DFT results

Ti4RhPd in P4/mmm, tetragonal (ε_biax = -3% in the (001) plane, all other strains zero) was studied in r2SCAN (remark: without LO-TO splitting), where its top zone-centre optical mode equals 355 cm⁻¹. RhInO4 in P21/c was studied in r2SCAN, where its average bond length from Rh to its 6 closest atoms equals 1.950 Å. Within r2SCAN, Pb5Se3Te2 in R3m, rhombohedral is found to have a ΔEf of -0.42 eV/atom. Within LDA, Nb2NiAl3 in P63/mmc, hexagonal is found to have a density of states within about 0.4 eV of the Fermi energy of 0.462 states/eV per atom. K2GaH5 in P4/mmm, tetragonal was studied in BLYP (remark: doubtful: it includes the strain energy of another functional's geometry), where its ΔEf equals -0.10 eV/atom. Within HSE06, CaIn2SnO6 in R3 (+1.5% biaxial strain in the (10-10) plane, other dimensions held) is found to have a calculated VBM–CBM gap of 3.14 eV. PdNi2Ge4 in R-3m, rhombohedral (+4.5% equibiaxial strain in (0001)) was studied in PBEsol (remark: without LO-TO splitting), where its top zone-centre optical mode equals 270 cm⁻¹. Within PBEsol+D3, BaSrTe2 in R-3m, rhombohedral (-1.5% [11-20] uniaxial strain) is found to have a wavenumber of the lowest-lying optical phonon at the Brillouin zone centre (negative if imaginary) of 85.67 cm⁻¹.